At the DFT (r2SCAN) level, MnCsO$_3$ (space group Pbcm, no. 57) shows a formation enthalpy of -1.79 eV per atom.

According to r2SCAN+rVV10, PdMgBiRbO$_6$ (space group P312, no. 149) has a formation enthalpy of -1.43 eV per atom.